With r2SCAN meta-GGA, we obtain for Cu substituting for Si in Mn2Ni3Si (space group P63/mmc) (1 in 6) a substitution energy of 2.02 eV.
Calculations on Ag_Ta in L12 Rh₃Ta (space group Pm-3m) (1-in-8 replacement) with r2SCAN meta-GGA yield a substitution energy of 3.61 eV.
With HSE06 hybrid DFT, we obtain for Na_Mg in Mg₂Pb₅Se₇ (space group P-1) (1-in-4 replacement) (remark: doubtful: it includes the strain energy of another functional's geometry) a substitution energy of 0.90 eV.
Calculations on Pt_Cu in As₄CuLa₂Ni₃ (space group P-4m2) (1-in-4 replacement) with DFT (PBEsol) yield a substitution energy of -0.47 eV.
With WC, we obtain for Te substituting for As in chalcopyrite ZnSiAs2 (space group I-42d) (1 in 16) (remark: doubtful: it includes the strain energy of another functional's geometry) a substitution energy of 1.31 eV.
Calculations on Cd_Fe in cubic perovskite FeO₃Sr (1-in-7 replacement) with r2SCAN meta-GGA (remark: doubtful) yield a substitution energy of 2.95 eV.
With PET-MAD-S 1.6 (machine-learned potential), we obtain for Sb_Sn (4-fold site) in Ag₄Ba₂BiSn₃ (space group P-4m2) (1-in-12 replacement) a substitution energy of -0.22 eV.
Calculations on Cl_S (next to 1 In, 1 Mg and 2 Sc) in InMgS₄Sc (space group Imma) (1-in-16 replacement) with HSE06 hybrid DFT (remark: doubtful: it includes the strain energy of another functional's geometry) yield a substitution energy of 0.26 eV.
With r2SCAN meta-GGA, we obtain for Sn substituting for Al in Mg2RhAl4Ge2 (space group C2/m) (1 in 16) a substitution energy of 1.40 eV.
Calculations on Ga_Ge (site 1 of 3) in Ge₃SiSr₄ (space group Pmm2) (1-in-12 replacement) with r2SCAN+rVV10 yield a substitution energy of 0.20 eV.
Calculations on In_Si (next to 9 Si, 4 Ti and 1 W) in Si₈Ti₃W (space group C222) (1-in-16 replacement) with MACE-MPA-0 (machine-learned potential) yield a substitution energy of 1.89 eV.
With r2SCAN meta-GGA, we obtain for Sn_Ge in GeSi₇ (space group Pmn2₁) (1-in-4 replacement) a substitution energy of 0.58 eV.
With PET-OMat-S (machine-learned potential), we obtain for Ta substituting for Hf (15-fold site) in Hf3AlN (space group Cmcm) (1 in 18) a substitution energy of 0.55 eV.
Calculations on S_Se (site 2 of 3) in Pb₆Se₅Te (space group Pmmm) (1-in-20 replacement) with PET-OMat-S (machine-learned potential) yield a substitution energy of 0.12 eV.
Calculations on Al_Ni (8-fold site) in Hf₂IrNi₃Si₄ (space group P-4m2) (1-in-12 replacement) with HSE06 hybrid DFT yield a substitution energy of 0.88 eV.
With DFT (PBEsol), we obtain for Hf substituting for Ti in TiNi4Cu (space group F-43m) (1 in 4) a substitution energy of -0.65 eV.
With r2SCAN meta-GGA, we obtain for Te substituting for S in LiCNS (space group Pnma) (1 in 16) a substitution energy of 1.49 eV.
Calculations on N_C (next to 2 Ge and 2 Sn) in C₂Ge₅Sn (space group Cm) (1-in-8 replacement) with HSE06 hybrid DFT (remark: doubtful: it includes the strain energy of another functional's geometry) yield a substitution energy of 0.01 eV.
Calculations on Cl substituting for F (site 6 of 6) in ZnAs2F12 (space group P-1) (1 in 36) with SevenNet-l3i5+D3(BJ) (machine-learned potential) yield a substitution energy of 2.07 eV.
Calculations on Sn_In in AlBi₂In (space group I-42d) (1-in-8 replacement) with vdW-DF3-opt2 (remark: doubtful: it includes the strain energy of another functional's geometry) yield a substitution energy of 0.29 eV.
With DFT (PBEsol), we obtain for In substituting for Hg in Cd3HgS2Se2 (space group R3m) (1 in 4) (remark: doubtful) a substitution energy of -0.38 eV.
Calculations on Cd_Ta in SiTa₂ (space group I4/mcm) (1-in-16 replacement) with r2SCAN meta-GGA yield a substitution energy of 2.53 eV.
Calculations on Li_Mg in Al₃Ca₂MgPt₄ (space group P-4m2) (1-in-4 replacement) with r2SCAN+D3(BJ)-ATM+SOC yield a substitution energy of 0.26 eV.
Calculations on Zr_Ta in C₂HfTa (space group R-3m) (1-in-7 replacement) with DFT (PBEsol) yield a substitution energy of -0.41 eV.
Calculations on Al_Ge in GeYZr (space group I4/mmm) (1-in-10 replacement) with MACE-MPA-0 (machine-learned potential) yield a substitution energy of 1.37 eV.
Calculations on Pb substituting for Si in Nb3Si2 (space group P4/mbm) (1 in 12) with DFT (PBEsol) yield a substitution energy of 3.52 eV.
With r2SCAN+rVV10, we obtain for Co substituting for Ni in NiBiTe (space group Pmn21) (1 in 8) a substitution energy of 0.39 eV.
Calculations on Cl_Se in LaPd₄Se₂ (space group P4₂/mnm) (1-in-8 replacement) with SCAN (remark: doubtful: it includes the strain energy of another functional's geometry) yield a substitution energy of 0.53 eV.
With PET-OMAD-S (machine-learned potential), we obtain for Bi_Sn in AgSbSn₂ (space group R-3m) (1-in-14 replacement) a substitution energy of 0.07 eV.
Calculations on Hg_Cu in BiCu₂K₄Sb (space group Amm2) (1-in-8 replacement) with HSE06 hybrid DFT (remark: doubtful: it includes the strain energy of another functional's geometry) yield a substitution energy of 0.38 eV.
Calculations on Hf_Ca in CaFe₂Ni₃ (space group P6/mmm) (1-in-6 replacement) with PET-OMat-S (machine-learned potential) yield a substitution energy of -0.43 eV.
Calculations on Br_Te in Pd₅ScTe (space group P4/mmm) (1-in-4 replacement) with MS-PBEl (remark: doubtful: it includes the strain energy of another functional's geometry) yield a substitution energy of 2.16 eV.